{"compound": "monoclinic ZrO₂(-111), hydroxylated (4.5 bridging OH per nm²)", "system": "reaction O-H* + MoCp2H2 → O-MoH(C5H5)2* + H2 (MoCp2H2 = bis(cyclopentadienyl)dihydridomolybdenum), 1.33 nm² cell", "method": "r2SCAN+rVV10", "remark": "not checked against measurements", "energy change of reaction from isolated reactants to adsorbed products [eV]": -0.75, "overall reaction energy, separated reactants to separated products [eV]": -0.58, "desorption energy of the gaseous by-product [eV]": 0.17}